With HSE, we obtain for a Zn atom (bonded to 5 O at 1.99 to 2.19 Å; 1.2 Å from the defect's centre; 0.9 Å into the amorphous InGa3Zn2O8 from the interface) at a Ga vacancy with added H (charge 0; 1.5 Å into the amorphous InGa3Zn2O8 from the interface) in a stack of a-Al2O3/a-InGa3Zn2O8 stack (remark: one small model of the interface; includes a wider rearrangement of the stack; atoms move off their sites) an intrinsic-atomic-orbital (IAO) charge of Zn (ground state) of 1.54 e.